Calculated properties

Within LAK on r2SCAN geometries, a Ga atom (bonded to 4 O at 1.79 to 1.90 Å) in reduced-density amorphous InGaZnO4 (ρ = 5.53 g cm⁻³) (defect-free quenched configuration #3) (remark: such values missed their lab check; a learned potential made the glass) is found to have a ⁷¹Ga quadrupole coupling C_Q (eQV_zz/h) of -16.5 MHz.
Within HSE06 on r2SCAN geometries, a Ga atom (bonded to 4 O; 3.09 Å from the defect) at an O vacancy holding one H (charge +1; as H on metal; the missing O was bonded to 3 Ga; nearest metals Ga at 1.8 Å, Ga at 1.8 Å, Ga at 2.6 Å, Ga at 3.1 Å and Ga at 3.4 Å) in amorphous Ga2O3 (remark: such values missed their lab check; a learned potential made the glass) is found to have a ⁷¹Ga quadrupole coupling C_Q (eQV_zz/h) of -13.5 MHz.
A Ga atom (bonded to 4 O; 3.14 Å from the defect) at interstitial H (charge +1; as a hydroxyl; nearest metals Ga at 2.4 Å, Ga at 2.4 Å, In at 2.9 Å, In at 3.1 Å and Ga at 3.1 Å) in amorphous In-Ga-Zn oxide (In:Ga:Zn = 2:2:1) was studied in LAK on r2SCAN geometries (remark: such values missed their lab check; a learned potential made the glass), where its ⁷¹Ga quadrupole coupling C_Q (eQV_zz/h) equals 18.4 MHz.
A Ga atom (bonded to 4 O; 2.80 Å from the defect) at an O vacancy holding one H (charge +1; as H on metal; the missing O was bonded to 1 In and 2 Ga; nearest metals Ga at 1.7 Å, In at 2.2 Å, Ga at 2.8 Å, In at 3.4 Å and Ga at 3.6 Å) in amorphous indium gallium oxide with an atomic In:Ga ratio of 1:1 was studied in HSE06 on r2SCAN geometries (remark: such values missed their lab check; a learned potential made the glass; includes a lasting rearrangement of the glass), where its ⁷¹Ga quadrupole coupling C_Q (eQV_zz/h) equals -28.8 MHz.
Within LAK on r2SCAN geometries, a Ga atom (bonded to 4 O at 1.83 to 1.88 Å) in amorphous 1:3:6 indium-gallium-zinc oxide (defect-free quenched configuration #3) (remark: such values missed their lab check; a learned potential made the glass) is found to have a ⁷¹Ga quadrupole coupling C_Q (eQV_zz/h) of 9.1 MHz.